According to r2SCAN+rVV10, C11H9F2N3O [P-1] has a mean Bader charge (C) of 0.41 e, a mean Bader charge (H) of 0.11 e, a mean Bader charge (O) of -1.19 e, a mean Bader charge (N) of -0.97 e and a mean Bader charge (F) of -0.69 e.

According to DFT-r2SCAN, terbium rhenium silicide (Tb₂Re₃Si₅) [P4/mnc] has a mean Bader charge (Tb) of 1.57 e, a mean Bader charge (Re) of -0.81 e and a mean Bader charge (Si) of -0.14 e.